Computed values

Rb2NaGaF6 (space group Fm-3m)
functional: HSE06
theoretical energy band gap: 8.67 eV

LaSc6Y (space group P-6m2, No. 187)
functional: r²SCAN
R(450 nm): 61 %
R(550 nm): 58 %
R(633 nm): 56 %
R(650 nm): 55 %